Formula	Symmetry	Method	Remark	Result
Y2Co2Si	C2/c	r2SCAN meta-GGA	-	average spin moment per Co atom including induced moments 0.56 Bohr magnetons
tetragonal V4Cr3Rh	P4/mmm	r2SCAN meta-GGA	-	average spin moment per V atom including induced moments 1.04 Bohr magnetons
orthorhombic CrCoIr2	Cmcm	r2SCAN meta-GGA	-	average spin moment per Cr atom including induced moments 2.05 Bohr magnetons; average spin moment per Co atom including induced moments 2.4 Bohr magnetons
monoclinic MnTiV4O12	C2	r2SCAN+U	-	average spin moment per Mn atom including induced moments 5 Bohr magnetons
orthorhombic Cs2Mn2Cl7	Cmmm	r2SCAN meta-GGA	-	average spin moment per Mn atom including induced moments 4.45 Bohr magnetons
Nb6VRh	Pm-3	r2SCAN meta-GGA	-	average spin moment per V atom including induced moments 1.82 Bohr magnetons
tetragonal Cr2CoIr	I4/mmm	r2SCAN meta-GGA	With all its spins parallel, the crystal lies 191 meV per spin above this order in r2SCAN, which is far less than in the model. So its spins don't follow the model, and none of these values can be relied on	average spin moment per Cr atom including induced moments 2.65 Bohr magnetons; average spin moment per Co atom including induced moments 1.58 Bohr magnetons
cubic SrPd4F12	Im-3	r2SCAN meta-GGA	With all its spins parallel, the crystal lies 60 meV per spin above this order in r2SCAN, which is far more than in the model. So its spins don't follow the model, and none of these values can be relied on	average spin moment per Pd atom including induced moments 1.15 Bohr magnetons